3C-SiC, Zn_Si defect, -2 charge state, excluding phonon scattering by free carriers / PBEsol (partly with r2SCAN force constants) + T-matrix and Boltzmann transport (remark: the same calculation in r2SCAN missed its lab check on dopants that give free carriers; the defect's scattering is probably a little low; may not be converged in the phonon mesh) / κph (T = 300 K, n_def = 1 × 10¹⁷ cm⁻³) 480 W m-1 K-1 / κL at 300 K with 1 × 10¹⁸ defects/cm³ 461 W m-1 K-1 / 300 K lattice thermal conductivity at a defect density of 1E19 cm-3 379 W m-1 K-1 / κL at 300 K with 1 × 10²⁰ defects/cm³ 222 W m-1 K-1 / lattice thermal conductivity κL (300 K, 1e21 defects/cm³) 99.1 W m-1 K-1
wurtzite AlN (P63mc, #186), B_i defect, direction-averaged, q = +3, n_def = 1e20 cm⁻³, carrier-phonon scattering not included / PBEsol (partly with r2SCAN force constants) + T-matrix and Boltzmann transport (remark: the same calculation in r2SCAN missed its lab check on dopants that give free carriers; the defect's scattering is probably a little low; from a small supercell, whose images affect the defect strongly) / phonon thermal conductivity at 300 K including only the defect's force-constant perturbation and not its mass 121 W m-1 K-1
corundum (Al2O3), Si_Al defect, charge state -1, free-carrier scattering neglected, defect concentration 1 × 10²⁰ cm⁻³ / HSE06 (partly with r2SCAN force constants) + T-matrix and Boltzmann transport (remark: the same calculation in r2SCAN missed its lab check on dopants that give free carriers; the defect's scattering is probably a little low) / κ_lat perpendicular to c at 300 K 27.0 W m-1 K-1 / lattice contribution to the thermal conductivity in the c direction at 300 K 27.2 W m-1 K-1
cubic diamond (C), F_i defect, +1 charge state, excluding phonon scattering by free carriers / PBEsol (partly with r2SCAN force constants) + T-matrix and Boltzmann transport (remark: the same calculation in r2SCAN missed its lab check on dopants that give free carriers; from a small supercell, whose images affect the defect strongly; rough, as an atom is too loosely held to be harmonic) / κph (T = 300 K, n_def = 1 × 10¹⁷ cm⁻³) 2310 W m-1 K-1 / κL at 300 K with 1 × 10¹⁸ defects/cm³ 2250 W m-1 K-1 / 300 K lattice thermal conductivity at a defect density of 1E19 cm-3 1840 W m-1 K-1 / κL at 300 K with 1 × 10²⁰ defects/cm³ 930 W m-1 K-1 / lattice thermal conductivity κL (300 K, 1e21 defects/cm³) 329 W m-1 K-1